## carbon at the [1-10] tilt Σ3 (111) symmetric coincidence-site-lattice grain boundary in BCC W, most stable site, one solute atom per 0.70 nm²
r²SCAN results
shortest C-W distance from the solute: 2.15 Å
Bader charge on the C solute atom: -1.64 e
atomic volume of the C solute (Voronoi): 10.7 Å3